First-principles data

| Crystal | Symmetry | Method | V(300 K) from PBEsol including phonons [Å³ per atom] |
|---|---|---|---|
| LiTb4Ga6Al6 | Im-3m | PBEsol, at 300 K with vibrations | 18.74 |